Computed values

Calculations on LaPd<sub>2</sub>Si<sub>2</sub> [I4/mmm, #139] with PW91 yield a density of states within about 0.2 eV of the Fermi level of 0.518 states/eV per atom.
Calculations on MoReS2Se2 [P3m1] with PBE+D3(BJ) yield a density of states within about 0.2 eV of the Fermi level of 0.476 states/eV per atom.
Calculations on WVSSe<sub>3</sub> [P3m1, #156] (on the lattice of WMoSSe3) with PBE+D3(BJ) yield a density of states within about 0.2 eV of the Fermi level of 0.213 states/eV per atom, a spin polarisation near the Fermi level of -18.48 % and a largest spin moment on one atom of 0.806 μB.
Calculations on Nb<sub>2</sub>WMo<sub>2</sub> [I4/mmm, #139] with LAK yield a density of states within about 0.2 eV of the Fermi level of 0.516 states/eV per atom.
Calculations on Ga<sub>4</sub>N<sub>3</sub>P [P3m1, #156] (-4.5% biaxial strain in the (10-10) plane) with PBE yield a density of states within about 0.2 eV of the Fermi level of 0.046 states/eV per atom, an energy relative to the unstrained cell of 50.36 meV/atom and a mean in-plane stress, positive in tension of -13.53 GPa.
With r²SCAN+D3(BJ), we obtain for AuTe2Cl [Cmcm, #63] (ε_[100] = +1%, uniaxial) (remark: doubtful) a density of states within about 0.2 eV of the Fermi level of 0.077 states/eV per atom.
Calculations on Ga<sub>2</sub>SeTe<sub>2</sub> [R-3m, #166] with rev-vdW-DF2 yield a density of states within about 0.2 eV of the Fermi level of 0.418 states/eV per atom, a shear modulus (Hill average) of 11.98 GPa, a Young's modulus (Hill average) of 32.72 GPa, an elastic constant C11 of 72.21 GPa, an elastic constant C12 of 40.98 GPa and an elastic constant C13 of 27.94 GPa.
With LDA, we obtain for ordered Sn<sub>1.5</sub>Si<sub>0.5</sub>C [P3m1, #156] (-1.2% biaxial strain in the (0001) plane) a density of states within about 0.2 eV of the Fermi level of 0.273 states/eV per atom.
With r²SCAN, we obtain for Ca3Hf3Ge2C2 [P-4m2] a density of states within about 0.2 eV of the Fermi level of 0.464 states/eV per atom.
Calculations on ordered Si<sub>0.5</sub>Ge<sub>0.25</sub>Sn<sub>0.25</sub> [P3m1, #156] with LDA yield a density of states within about 0.2 eV of the Fermi level of 0.069 states/eV per atom.
With LDA (VWN), we obtain for MoPBr [P-6m2, #187] (at 6 GPa) a density of states within about 0.2 eV of the Fermi level of 0.763 states/eV per atom.
With PBEsol, we obtain for Sc<sub>2</sub>InB<sub>2</sub>N<sub>5</sub> [Immm, #71] a density of states within about 0.2 eV of the Fermi level of 0.116 states/eV per atom.
Calculations on a freestanding sheet of SnZrS<sub>2</sub>Te<sub>2</sub> (-0.75% biaxial strain in its plane) with rev-vdW-DF2 yield a density of states within about 0.2 eV of the Fermi level of 0.283 states/eV per atom, an energy relative to the unstrained cell of 1.070 meV/atom and a mean in-plane stress, positive in tension of -0.526 N/m.
Calculations on TaWN<sub>2</sub> [P3m1, #156] (+1% uniaxial strain along [0001]) with LDA yield a density of states within about 0.2 eV of the Fermi level of 0.755 states/eV per atom, a mean Fermi velocity of 2.753 10⁵ m/s, an energy relative to the unstrained cell of 1.334 meV/atom and a uniaxial stress, positive in tension of 3.157 GPa.
With PBE, we obtain for In2Cu [Fm-3m] a density of states within about 0.2 eV of the Fermi level of 0.353 states/eV per atom and a mean Fermi velocity of 12.45 10⁵ m/s.
With vdW-DF-cx, we obtain for CaY [Pm-3m, #221] (-2% uniaxial strain along [110]) a density of states within about 0.2 eV of the Fermi level of 1.589 states/eV per atom, a mean Fermi velocity of 2.410 10⁵ m/s, an energy relative to the unstrained cell of 1.352 meV/atom and a uniaxial stress, positive in tension of -0.664 GPa.
With PBEsol, we obtain for FeS [P63/mmc] (at 2 GPa) (remark: doubtful) a density of states within about 0.2 eV of the Fermi level of 0.974 states/eV per atom and a mean Fermi velocity of 2.746 10⁵ m/s.
Calculations on Ba<sub>2</sub>Zr<sub>2</sub>Se<sub>3</sub>Te<sub>3</sub> [P-6m2, #187] with PBE yield a density of states within about 0.2 eV of the Fermi level of 0.329 states/eV per atom.
With LAK, we obtain for TaHfSe<sub>4</sub> [P-6m2, #187] (on the lattice of TaMoSe4) a density of states within about 0.2 eV of the Fermi level of 0.409 states/eV per atom.
Calculations on Sr<sub>2</sub>SnNbO<sub>6</sub> [P4/mmm, #123] with r²SCAN yield a density of states within about 0.2 eV of the Fermi level of 0.324 states/eV per atom.
With PBEsol, we obtain for Sr<sub>2</sub>Mn<sub>2</sub>O<sub>5</sub> [P4/mmm, #123] (no spin) a density of states within about 0.2 eV of the Fermi level of 0.840 states/eV per atom and an energy relative to the ferromagnetic start of 872.7 meV per Mn atom.
Calculations on C15 ZrV2 [Fd-3m] (on the lattice of ZrMo2) with PBEsol yield a density of states within about 0.2 eV of the Fermi level of 2.635 states/eV per atom.
Calculations on CoAg [Pm-3m] with PBE yield a density of states within about 0.2 eV of the Fermi level of 1.220 states/eV per atom, a spin polarisation near the Fermi level of -75.79 % and a largest spin moment on one atom of 1.748 μB.
With PBEsol, we obtain for FePtNi<sub>2</sub> [F-43m, #216] (remark: doubtful) a density of states within about 0.2 eV of the Fermi level of 2.477 states/eV per atom and a mean Fermi velocity of 1.454 10⁵ m/s.
Calculations on Mn<sub>3</sub>Co<sub>2</sub>Ni [P-3m1, #164] with LDA yield a density of states within about 0.2 eV of the Fermi level of 1.479 states/eV per atom, a spin polarisation near the Fermi level of 17.45 % and a largest spin moment on one atom of 2.766 μB.
In the lab, unstrained FeCO3 (calcite type, R-3c) shows an ordered moment of 5 μB (for Fe, neutron diffraction). Calculations on siderite (iron carbonate) (-3% uniaxial strain along [1-100]) with r²SCAN yield a density of states within about 0.2 eV of the Fermi level of 0.820 states/eV per atom, a spin polarisation near the Fermi level of -100 %, a largest spin moment on one atom of 3.673 μB, an energy relative to the unstrained cell of 4.457 meV/atom and a uniaxial stress, positive in tension of -4.730 GPa.
With LDA, we obtain for ordered NiGe<sub>0.5</sub>Si<sub>0.5</sub> [Pmc2<sub>1</sub>, #26] (-0.5% uniaxial strain along [010]) a density of states within about 0.2 eV of the Fermi level of 0.271 states/eV per atom.
Calculations on a sheet of V2S3Se with PBEsol yield a density of states within about 0.2 eV of the Fermi level of 0.574 states/eV per atom, a spin polarisation near the Fermi level of -12.44 % and a largest spin moment on one atom of 0.698 μB.
With WC, we obtain for a sheet of NbSe2 (-2.4% biaxial strain in its plane) a density of states within about 0.2 eV of the Fermi level of 0.878 states/eV per atom.
With PBE, we obtain for ZrTaSi<sub>4</sub> [F222, #22] (+1% uniaxial strain along [001]) a density of states within about 0.2 eV of the Fermi level of 0.226 states/eV per atom, an energy relative to the unstrained cell of 1.640 meV/atom and a uniaxial stress, positive in tension of 3.367 GPa.
With PBEsol, we obtain for TaCoW<sub>2</sub> [F-43m, #216] (remark: not the ground state) a density of states within about 0.2 eV of the Fermi level of 0.800 states/eV per atom, a mean Fermi velocity of 2.822 10⁵ m/s, a spin polarisation near the Fermi level of 4.34 %, a shear modulus (Hill average) of 96.48 GPa, a Young's modulus (Hill average) of 257.8 GPa and an elastic constant C11 of 360.8 GPa.
Calculations on CeNi2SiGe [I4mm] (+1.12% shear strain between [001] and [110]) with PBE (remark: doubtful) yield a density of states within about 0.2 eV of the Fermi level of 1.362 states/eV per atom.